When MnCo3Si4 in R3 is calculated with DFT (LDA), the calculated bandgap is 0.00 eV.
We ran DFT-HSE06 on a sheet of HfPtSe4 and found that its calculated bandgap is 1.28 eV.